One H2 molecule in TiSi2O6 in the amorphous state (at one cell's lowest site, centred 3.01 Å from the nearest atom of the undisturbed glass, closest contact H to O 2.72 Å) was studied in r²SCAN on r²SCAN+rVV10 geometries (remark: not checked against measurements; a learned potential made the glass), where its E(host + dissolved gas) − E(host) − E(free gas) equals -0.05 eV. O trapped at a vacancy of Ti in Ti2N in P42/mnm (O next to 5 Ti and 2 N, including the vacancy's formation, O taken from H2O with release of H2, removed Ti referred to the pure element) was studied in PBEsol on rescaled r²SCAN geometries (remark: not checked against measurements), where its solution energy E_sol excluding zero-point energy equals 2.04 eV and its solution energy with zero-point vibrational energy (ZPVE) evaluated at the r2SCAN level equals 1.82 eV. an Ru atom inserted into amorphous Ti35Al15N50 (relaxed from the largest voids, mean over sites) was studied in PBEsol on r²SCAN geometries (remark: not checked against measurements; a learned potential made the glass), where its solution energy relative to bulk Ru equals 1.12 eV. an extra Al atom in hydrogenated amorphous silicon carbonitride (SiCN:H) with 21% H (charge +3, Fermi level at mid-gap, mean over cells' lowest sites) was studied in DD-PBE0 on r²SCAN geometries (remark: not checked against measurements; the glass is a bond-switching model; the guest binds to a flaw of the glass in some cells), where its formation energy with μ_Al set to the energy of an isolated Al atom equals -2.36 eV.